First-principles data

With r2SCAN, we obtain for Ga<sub>3</sub>Ir<sub>2</sub>Sc [Cmcm, no. 63] a Sc-3d N(E<sub>F</sub>) per eV per Sc atom of 0.45, an Ir-5d N(E<sub>F</sub>) per eV per Ir atom of 0.37, a Ga-4s N(E<sub>F</sub>) per eV per Ga atom of 0.037 and a Ga-4p N(E<sub>F</sub>) per eV per Ga atom of 0.22.
With r2SCAN+rVV10, we obtain for BaCe<sub>4</sub>S<sub>8</sub> [C2/m, no. 12] a Ba-5d N(E<sub>F</sub>) per eV per Ba atom of 0.016, a Ce-5d N(E<sub>F</sub>) per eV per Ce atom of 0.011, a Ce-4f N(E<sub>F</sub>) per eV per Ce atom of 5.08 and a S-3p N(E<sub>F</sub>) per eV per S atom of 0.011.
Calculations on Al<sub>3</sub>Ga<sub>2</sub>Zr [C2/c, no. 15] with r2SCAN yield a Zr-4d N(E<sub>F</sub>) per eV per Zr atom of 0.73, a Ga-4s N(E<sub>F</sub>) per eV per Ga atom of 0.066, a Ga-4p N(E<sub>F</sub>) per eV per Ga atom of 0.19 and an Al-3p N(E<sub>F</sub>) per eV per Al atom of 0.18.
With r2SCAN, we obtain for CuRuZr<sub>2</sub> [P4/mmm, no. 123] a Zr-4d N(E<sub>F</sub>) per eV per Zr atom of 0.93, a Ru-4d N(E<sub>F</sub>) per eV per Ru atom of 0.35 and a Cu-3d N(E<sub>F</sub>) per eV per Cu atom of 0.21.